DFT results

Task: estimate the PET-OMat-S (machine-learned potential) result for a Fe-on-Pd substitution in TiPd2 (#139) (1-in-18 replacement).
Answer: substitution energy 1.36 eV

Task: estimate the HSE06 result for a W-on-Mo substitution in MgMoN2 (#194) (1-in-8 replacement) (remark: doubtful: it includes the strain energy of another functional's geometry).
Answer: substitution energy -0.07 eV